First-principles data

LiTl4Br3I2 (C2/m, #12) | r²SCAN | theoretical E_gap: 2.8 eV
Na3Sr3P2Sb (P-62m, #189) | HSE | theoretical E_gap: 1.5 eV
SrRu2S4O2 (C2, #5), +2% biaxial strain in the (001) plane, other dimensions held | r²SCAN+SOC | theoretical E_gap: 0.0 eV
PdSe5 (P2/m, #10) | GGA-PBEsol | theoretical E_gap: 0.0 eV
AuInSb2 (Pmm2, #25) | GGA-PBEsol | theoretical E_gap: 0.0 eV
CsLiMgO2 (C2/m) | AM05 | theoretical E_gap: 3.6 eV
SnSiGe5C (Cm, #8) | r²SCAN+SOC | theoretical E_gap: 0.0 eV
K2AgI2Br (Immm), on the lattice of K2NaI2Br | GGA-PBEsol | theoretical E_gap: 2.0 eV
Cs2KGaF6 (Fm-3m) | LDA | theoretical E_gap: 5.9 eV
Cu2GeS2Se (Imm2), on the lattice of Cu2SiS2Se | r²SCAN (remark: doubtful: the gap is so narrow that the bands may be crossed or inverted) | theoretical E_gap: 0.1 eV
AgAlTeSe (Pm) | r²SCAN | theoretical E_gap: 0.0 eV
BaSr2CaTe4 (P2/m, #10), +0.5% biaxial strain in the (100) plane | HSE | theoretical E_gap: 2.4 eV